compound	symmetry	method	mean interband ε2 from 800 to 2500 nm
Au2 Er2 Sn1	No. 136	r2SCAN meta-GGA	44
Cu4 Rh1 Zn1	No. 12	r2SCAN meta-GGA	31
Mo6 Ta1 Ti1	No. 123	r2SCAN meta-GGA	40
Mn3 Rh4 Si1	No. 139	r2SCAN meta-GGA	30
Ag1 Cu1 Ga1 Zn1	No. 99	r2SCAN meta-GGA	31
Ca3 Ni1 Sn4	No. 59	r2SCAN meta-GGA	33
Ir2 Mg2 Zn1	No. 127	r2SCAN meta-GGA	8.8
Co1 Ti2 W1	No. 123	r2SCAN meta-GGA	45
Nb1 Sn2 Ti5	No. 115	r2SCAN meta-GGA	41
Co2 Si3	No. 164	r2SCAN meta-GGA	18
Ti8AlC4	I4/m	r2SCAN meta-GGA	28
P1 Pt5 V1	No. 123	r2SCAN meta-GGA	28
Rh2 Ru3 V3	No. 47	r2SCAN meta-GGA	60
CeCoCd	Cmcm	r2SCAN meta-GGA	39
Hf2 Te3	No. 148	r²SCAN+rVV10	19
C1 Co1 Ni1 Y2	No. 123	r2SCAN meta-GGA	27